Computed values

At the r²SCAN ΔSCF on r²SCAN+rVV10 geometries level, a C atom (in a molecule with no bond to the surface; bonded to 2 H, O and C) of intact adsorbed BuOH on β-Si3N4(0001) with 6.0 NH2 and 6.0 NH per nm² (coverage 0.67 per nm²) (remark: not checked against measurements) shows a core-level C 1s binding-energy shift (relative to C bonded to 2 H, O and C in gaseous BuOH) of -1.60 eV, an initial-state part of the C 1s shift (relative to C bonded to 2 H, O and C in gaseous BuOH) of -0.60 eV and a final-state (screening) part of the C 1s shift (relative to C bonded to 2 H, O and C in gaseous BuOH) of -1.00 eV.

According to HSE06 ΔSCF on r²SCAN+rVV10 geometries, a C atom (bonded to 3 H and N; C-N 1.46 Å) of intact adsorbed Sn(NMe2)4 on clean m-HfO2(-111) (coverage 0.76 per nm²) (remark: not checked against measurements) has a C 1s core-level shift (CLS) referenced to C with 3 H and one N as bonded neighbors in the isolated Sn(NMe2)4 molecule of -0.09 eV.

At the r²SCAN ΔSCF on r²SCAN+rVV10 geometries level, a C atom (bonded to H and 2 C; one of 2 alike) of intact adsorbed Pt(MeCp)Me3 on bare, unpassivated NiSi(010) (space group No. 62, Pnma setting, b shortest) (coverage 0.89 per nm²) (remark: not checked against measurements; the thin slab distorts; the surface is metastable, as it has a lower form; partly dissociated, with a bond stretched by over 18%; at best metastable, as a reacted form is lower) shows a core-level C 1s binding-energy shift (relative to C bonded to H, 2 C and Pt in gaseous Pt(MeCp)Me3, C-C 1.43 Å, C-Pt 2.33 Å, after adding the adsorbate-free surface's work function) of -1.31 eV, an initial-state part of the C 1s shift (relative to C bonded to H, 2 C and Pt in gaseous Pt(MeCp)Me3, C-C 1.43 Å, C-Pt 2.33 Å, after adding the adsorbate-free surface's work function) of 0.79 eV and a final-state (screening) part of the C 1s shift (relative to C bonded to H, 2 C and Pt in gaseous Pt(MeCp)Me3, C-C 1.43 Å, C-Pt 2.33 Å, after adding the adsorbate-free surface's work function) of -2.10 eV.

At the r²SCAN ΔSCF on r²SCAN+rVV10 geometries level, a C atom (bonded to 3 H and C; one of 3 alike) of intact adsorbed dicobalt hexacarbonyl tert-butylacetylene on (111) surface of iridium with 25% of its fcc hollows occupied by oxygen in a 2×2 superstructure (coverage 0.98 per nm²) (remark: not checked against measurements; at best metastable, as a reacted form is lower) shows a core-level C 1s binding-energy shift (relative to C bonded to 3 H and C in gaseous CCTBA, after adding the adsorbate-free surface's work function) of -1.10 eV and an initial-state part of the C 1s shift (relative to C bonded to 3 H and C in gaseous CCTBA, after adding the adsorbate-free surface's work function) of 0.55 eV.

According to HSE06 ΔSCF on r²SCAN+rVV10 geometries, a C atom (in CHO2; bonded to H and 2 O) of reacted HCOOH (split into CHO2 (on Sn) and H (on O)) on bare rutile SnO2(110) (coverage 0.78 per nm²) (remark: not checked against measurements; other products may be lower; less sure, as electrons probably drifted into a level that the hole pulls down) has a C 1s core-level shift relative to C bonded to H and 2 O in gas-phase HCOOH of -0.23 eV.

At the PBEsol ΔSCF on r²SCAN+rVV10 geometries level, a C atom (in C6H6N; bonded to H and 2 C; one of 5 alike) of the adsorbed product of the step NH2* + aniline → NHPh* + NH3 on (NH2 + H)/GaN(10-10) (one Ga-NH2 bond per top Ga, one N-H bond per top N) (coverage 1.01 per nm²) (remark: not checked against measurements; the product may have lower forms) shows a core-level C 1s binding-energy shift (relative to C bonded to H and 2 C in gaseous aniline, C-C 1.39 to 1.40 Å) of -1.73 eV.

At the PBEsol ΔSCF on r²SCAN+rVV10 geometries level, a C atom (in C2H6GaO; bonded to 3 H and C) of the adsorbed product of the step O-GaEt2* + H2O → O-GaEt(OH)* + C2H6 (earlier: GaEt3 binds at O-H and loses Et as C2H6) on hydroxylated β-Ga2O3(010) (5.8 terminal OH/nm², 5.8 bridging OH/nm²) (coverage 0.73 per nm²) (remark: not checked against measurements; the product may have lower forms) shows a C 1s binding energy shift relative to C bonded to 3 H and C in gas-phase GaEt3 of -0.37 eV.

At the r²SCAN ΔSCF on r²SCAN+rVV10 geometries level, a C atom (in CH3O; bonded to 3 H and O) of the adsorbed product of the step MeOH → OMe* + H* (MeOH dissociates at a bond to H) on Ru(0001) with a quarter monolayer of atomic oxygen adsorbed at hcp hollows in a (2×2) arrangement (coverage 0.99 per nm²) (remark: not checked against measurements; the product may have lower forms) shows a core-level C 1s binding-energy shift (relative to C bonded to 3 H and O in gaseous MeOH, after adding the adsorbate-free surface's work function) of -1.49 eV, an initial-state part of the C 1s shift (relative to C bonded to 3 H and O in gaseous MeOH, after adding the adsorbate-free surface's work function) of 1.25 eV and a final-state (screening) part of the C 1s shift (relative to C bonded to 3 H and O in gaseous MeOH, after adding the adsorbate-free surface's work function) of -2.74 eV.

According to r²SCAN ΔSCF on r²SCAN+rVV10 geometries, a C atom (bonded to 3 H and N; one of 6 alike) of intact adsorbed ZrCp(NMe2)3 on clean Rh(111) surface (coverage 1.01 per nm²) (remark: not checked against measurements) has a C 1s binding energy plus the adsorbate-free surface's work function, minus the 1s binding energy of C bonded to 3 H and N in gas-phase ZrCp(NMe2)3 of -0.23 eV.

According to RPBE ΔSCF on r²SCAN+rVV10 geometries, a C atom (bonded to 2 H, C and Si) of intact adsorbed Si(nPr)(OMe)3 on clean Mo(110) surface (coverage 0.65 per nm²) (remark: not checked against measurements; at best metastable, as a reacted form is lower; the hole is probably overscreened in this small cell; a charge-transfer final state, so the main line may lie higher) has a core-level C 1s binding-energy shift (relative to C bonded to 2 H, C and Si in gaseous Si(nPr)(OMe)3, after adding the adsorbate-free surface's work function) of 0.62 eV.

At the r²SCAN ΔSCF on r²SCAN+rVV10 geometries level, a C atom (bonded to H, C and N; C-C 1.36 Å, C-N 1.38 Å) of intact adsorbed pyrrole on unpassivated germanium (100) in the p(2×2) tilted-dimer structure (coverage 0.78 per nm²) (remark: not checked against measurements; less sure, as electrons probably drifted into a level that the hole pulls down) shows a core-level C 1s binding-energy shift (relative to C bonded to H, N and C in gaseous pyrrole) of -0.37 eV and a final-state (screening) part of the C 1s shift (relative to C bonded to H, N and C in gaseous pyrrole) of -2.02 eV.

According to HSE06 ΔSCF on r²SCAN+rVV10 geometries, a C atom (bonded to H and 2 C) of intact adsorbed hexafluoroacetylacetone (enol) on hydroxylated hexagonal La2O3(0001), with 10.0 OH per nm² (coverage 0.83 per nm²) (remark: not checked against measurements; one of several forms of this termination; the surface is metastable, as it has a lower form; a bond of the surface opens; a little less sure, as it converged slowly) has a C 1s core-electron binding energy shift (ΔCEBE) relative to C bonded to H and 2 C in the free Hhfac molecule of -3.97 eV.

At the r²SCAN ΔSCF on r²SCAN+rVV10 geometries level, a C atom (bonded to 3 H and Si; one of 6 alike) of intact adsorbed SiMe3(NHSiMe3) on unpassivated silicon (100) in the p(2×2) tilted-dimer structure (coverage 0.85 per nm²) (remark: not checked against measurements; at best metastable, as a reacted form is lower) shows a core-level C 1s binding-energy shift (relative to C bonded to 3 H and Si in gaseous SiMe3(NHSiMe3)) of -0.17 eV.

According to r²SCAN ΔSCF on r²SCAN+rVV10 geometries, a C atom (bonded to 3 H and N; one of 4 alike) of intact adsorbed SiMe2(NMe2)2 on clean Cu(111) surface (coverage 1.14 per nm²) (remark: not checked against measurements; the hole is probably overscreened in this small cell) has a vacuum-referenced C 1s binding-energy shift (work function of the adsorbate-free surface added) vs. gas-phase SiMe2(NMe2)2 (C bonded to 3 H and N) of -0.28 eV.

At the PBEsol ΔSCF on r²SCAN+rVV10 geometries level, a C atom (bonded to 3 H and Si; one of 2 alike) of intact adsorbed SiMe2(NMe2)2 on bare MgO(100) (coverage 0.71 per nm²) (remark: not checked against measurements) shows a C 1s BE shift referenced to C attached to 3 H and one Si in BDMADMS vapor of -0.15 eV.

According to PBEsol ΔSCF on r²SCAN+rVV10 geometries, a C atom (in C11H24N3Zr; bonded to 3 H and N; one of 6 alike) of reacted ZrCp(NMe2)3 (turned into C11H24N3Zr (with H from the slab, on O)) on OH-terminated amorphous Al2O3 (7.2 OH nm⁻²) (coverage 0.45 per nm²) (remark: not checked against measurements; one small patch, and a learned potential made the glass; the surface is metastable, as it has a lower form; other products may be lower) has a C 1s binding energy shift with respect to C bound to 3 H and one N in gas-phase CpZr(NMe2)3 of -0.07 eV.

At the HSE06 ΔSCF on r²SCAN+rVV10 geometries level, a C atom (in C10H26HfN3; bonded to 2 H, N and C; one of 5 alike) of the adsorbed product of the step O-Hf(NEt2)3* → O-Hf(NHEt)(NEt2)2* + CH2=CH2 (earlier: Hf(NEt2)4 binds at O-H and loses NEt2 as HNEt2) on low-cristobalite SiO2 (101) facet terminated by single silanols at 4.9/nm² (coverage 0.61 per nm²) (remark: not checked against measurements; the product may have lower forms) shows a core-level C 1s binding-energy shift (relative to C bonded to 2 H, N and C in gaseous Hf(NEt2)4, a mean over 8 such atoms) of 0.06 eV.

At the HSE06 ΔSCF on r²SCAN+rVV10 geometries level, a C atom (in C5H11O2; bonded to 3 H and C; one of 3 alike) of reacted tBuCOOH (turned into C5H11O2 (with H from the slab, on Si)) on Si0.5Ge0.5(100)-(2×1) slab whose dimer atoms each carry one H (coverage 0.82 per nm²) (remark: not checked against measurements; one random arrangement of the alloy; other products may be lower) shows a core-level C 1s binding-energy shift (relative to C bonded to 3 H and C in gaseous tBuCOOH, a mean over 3 such atoms) of -0.92 eV.

At the RPBE ΔSCF on r²SCAN+rVV10 geometries level, a C atom (bonded to H, N and C, and to Ta of the surface; C-N 1.40 Å, C-C 1.43 Å, C-surface Ta 2.27 Å) of intact adsorbed pyridine on clean Ta(110) surface (coverage 0.81 per nm²) (remark: not checked against measurements) shows a core-level C 1s binding-energy shift (relative to C bonded to H, N and C in gaseous pyridine, after adding the adsorbate-free surface's work function) of -1.40 eV.

At the r²SCAN ΔSCF on r²SCAN+rVV10 geometries level, a C atom (in C5H4; bonded to 2 C, and to 2 W of the surface) of the adsorbed product of the step C5H5* → C5H4* + H* (earlier: Cp is adsorbed alone) on clean W(110) surface (coverage 0.88 per nm²) (remark: not checked against measurements; the product may have lower forms) shows a core-level C 1s binding-energy shift (relative to C bonded to H and 2 C in gaseous CpH, C-C 1.35 to 1.46 Å, after adding the adsorbate-free surface's work function) of -1.37 eV, an initial-state part of the C 1s shift (relative to C bonded to H and 2 C in gaseous CpH, C-C 1.35 to 1.46 Å, after adding the adsorbate-free surface's work function) of 2.07 eV and a final-state (screening) part of the C 1s shift (relative to C bonded to H and 2 C in gaseous CpH, C-C 1.35 to 1.46 Å, after adding the adsorbate-free surface's work function) of -3.44 eV.

At the HSE06 ΔSCF on r²SCAN geometries level, substitutional vanadium in C (space group Fd-3m) (charge +1, atom: C with 4 C at 1.53 to 1.57 Å and 1 V at 2.15 Å, 2.2 Å from the defect) (remark: such values missed their lab check; one k-point can split like atoms by about 0.3 eV) shows a binding-energy shift of the C 1s photoemission peak from its position in the defect-free material of 1.44 eV.

At the r²SCAN ΔSCF on r²SCAN+rVV10 geometries level, a C atom (bonded to 3 F and C; C-F 1.34 Å, C-C 1.53 Å) of intact adsorbed hexafluoroacetylacetone (enol) on clean Pt(111) surface (coverage 0.94 per nm²) (remark: not checked against measurements) shows a core-level C 1s binding-energy shift (relative to C bonded to 3 F and C in gaseous Hhfac, 1.34, 1.34, 1.34 and 1.52 Å from its heavy neighbours, after adding the adsorbate-free surface's work function) of -1.94 eV, an initial-state part of the C 1s shift (relative to C bonded to 3 F and C in gaseous Hhfac, 1.34, 1.34, 1.34 and 1.52 Å from its heavy neighbours, after adding the adsorbate-free surface's work function) of 0.20 eV and a final-state (screening) part of the C 1s shift (relative to C bonded to 3 F and C in gaseous Hhfac, 1.34, 1.34, 1.34 and 1.52 Å from its heavy neighbours, after adding the adsorbate-free surface's work function) of -2.14 eV.

According to HSE06 ΔSCF on r²SCAN+rVV10 geometries, a C atom (in CH3O3S; bonded to 3 H and S) of the adsorbed product of the step OH* + MeSO3H → O3SMe* + H2O on hydroxylated cubic bixbyite Y2O3(111) (3.1 bridging OH/nm²) (coverage 0.52 per nm²) (remark: not checked against measurements; the product may have lower forms) has a C 1s XPS chemical shift vs. gas-phase CH3SO3H (C bonded to 3 H and S) of -1.34 eV.

At the HSE06 ΔSCF on r²SCAN+rVV10 geometries level, a C atom (in C6H7N; bonded to 2 C and N) of reacted aniline (bonded to the surface, from which H2S came loose) on zinc-blende ZnS(110) with mixed molecular and dissociated H2S, one per top Zn, one third as SH and H (coverage 0.82 per nm²) (remark: not checked against measurements; the surface is metastable, as it has a lower form; other products may be lower) shows a C 1s XPS chemical shift with respect to aniline in the gas phase (C bonded to N and 2 C) of -0.73 eV.

At the HSE06 ΔSCF on r²SCAN+rVV10 geometries level, a C atom (bonded to H, C and N; 2.3 Å above the adsorbate-free surface's top heavy atom) of intact adsorbed imidazole on hydroxylated anatase TiO2(001), with 4.7 terminal OH per nm² (coverage 0.78 per nm²) (remark: not checked against measurements; the real surface's full reconstruction is left out) shows a core-level C 1s binding-energy shift (relative to C bonded to H, C and N in gaseous imidazole, 1.37 and 1.37 Å from its heavy neighbours) of 0.31 eV.

At the r²SCAN ΔSCF on r²SCAN+rVV10 geometries level, a C atom (in C6H15InN; bonded to 2 H and 2 C) of the adsorbed product of the step O-H* + InMe2(dmp) → O-InMe(dmp)* + CH4 (dmp = 3-dimethylaminopropyl) on hydroxylated (0001) surface of wurtzite ZnO with 5.6 bridging OH groups per nm² (coverage 0.92 per nm²) (remark: not checked against measurements; the slab has an unscreened polarization field; the product may have lower forms) shows a core-level C 1s binding-energy shift (relative to C bonded to 2 H and 2 C in gaseous InMe2(dmp)) of -2.02 eV, an initial-state part of the C 1s shift (relative to C bonded to 2 H and 2 C in gaseous InMe2(dmp)) of -0.75 eV and a final-state (screening) part of the C 1s shift (relative to C bonded to 2 H and 2 C in gaseous InMe2(dmp)) of -1.27 eV.

According to r²SCAN ΔSCF on r²SCAN+rVV10 geometries, a C atom (bonded to 3 H and C; C-C 1.55 Å) of intact adsorbed ZnEt2 on F-covered AlN(0001) (3 F per 4 topmost Al) (coverage 1.00 per nm²) (remark: not checked against measurements; the slab has an unscreened polarization field; at best metastable, as a reacted form is lower; a bond of the surface opens) has a C 1s binding energy shift vs. C bonded to 3 H and C in gas-phase DEZ of 1.07 eV, an initial-state part of the C 1s shift (relative to C bonded to 3 H and C in gaseous ZnEt2) of 2.61 eV and a ΔEFS(C 1s) relative to C bonded to 3 H and C in gaseous ZnEt2 of -1.54 eV.

At the PBEsol ΔSCF on r²SCAN+rVV10 geometries level, a C atom (in C5H14NOSn; bonded to 3 H and C; one of 2 alike) of the adsorbed product of the step O-Sn(iPr)(NMe2)2* + H2O → O-Sn(iPr)(NMe2)(OH)* + HNMe2 (earlier: Sn(iPr)(NMe2)3 binds at O-H and loses NMe2 as HNMe2) on OH-terminated amorphous InGaZnO4 (6.9 OH nm⁻²) (coverage 0.86 per nm²) (remark: not checked against measurements; one small patch, and a learned potential made the glass; the surface is metastable, as it has a lower form; the product may have lower forms) shows a core-level C 1s binding-energy shift (relative to C bonded to 3 H and C in gaseous Sn(iPr)(NMe2)3) of -0.54 eV.

At the PBEsol ΔSCF on r²SCAN+rVV10 geometries level, a C atom (in C3H7O; bonded to H, O and 2 C) of the adsorbed product of the step Ti(OiPr)4 → Ti(OiPr)3* + OiPr* on bare TiN(100) (coverage 0.86 per nm²) (remark: not checked against measurements; not fully relaxed in its magnetic state; the product may have lower forms; the hole is probably overscreened in this small cell) shows a core-level C 1s binding-energy shift (relative to C bonded to H, O and 2 C in gaseous Ti(OiPr)4, after adding the adsorbate-free surface's work function) of -1.50 eV.

At the PBEsol ΔSCF on HSE06 geometries level, a C atom (bonded to 4 Si at 1.85 to 2.15 Å; 3.0 Å from the defect's centre; 3.8 Å into the 4H-SiC from the interface) at a C vacancy (charge -2; 6.9 Å into the 4H-SiC from the interface) in a stack of SiO2 on 4H-SiC(11-20) (remark: atoms' shifts narrowly missed their lab check; one small model of the interface) shows a C 1s CLS vs. the mean BE inside defect-free 4H-SiC of -1.26 eV, an initial-state contribution to the C 1s core-level shift relative to the mean line position inside defect-free 4H-SiC of -1.05 eV and a final-state contribution to the C 1s core-level shift relative to the mean line inside defect-free 4H-SiC of -0.21 eV.

According to r²SCAN ΔSCF on r²SCAN+rVV10 geometries, a C atom (in C8H25HfN4; bonded to 3 H and N; one of 8 alike) of reacted Hf(NMe2)4 (turned into C8H25HfN4 (with H from the slab, on In and O)) on hydroxylated cubic bixbyite In2O3(111) (3.4 bridging OH/nm²) (coverage 0.56 per nm²) (remark: not checked against measurements; other products may be lower) has a C 1s CLS referenced to C bonded to 3 H and N in free Hf(NMe2)4, average of 8 like atoms of -1.10 eV, an initial-state component of the C 1s core-level shift (CLS) with respect to C bonded to 3 H and N in the free Hf(NMe2)4 molecule, averaged over the 8 such atoms of -0.19 eV and a final-state effect on the carbon 1s binding-energy shift relative to carbon bonded to 3 H and N in gas-phase Hf(NMe2)4, averaged over 8 such sites of -0.91 eV.

At the r²SCAN ΔSCF on r²SCAN+rVV10 geometries level, a C atom (in C5H7O2; bonded to 3 H and C; one of 2 alike) of reacted acetylacetone (enol) (split into C5H7O2 (on Zr) and H (on O)) on bare monoclinic ZrO2(001) (coverage 0.93 per nm²) (remark: not checked against measurements; the surface is metastable, as it has a lower form; other products may be lower) shows a core-level C 1s binding-energy shift relative to C bonded to 3 H and C in gaseous Hacac, a mean over 2 such atoms of -0.25 eV, an initial-state part of the C 1s shift (relative to C bonded to 3 H and C in gaseous Hacac, a mean over 2 such atoms) of 0.94 eV and a final-state (screening) part of the C 1s shift (relative to C bonded to 3 H and C in gaseous Hacac, a mean over 2 such atoms) of -1.19 eV.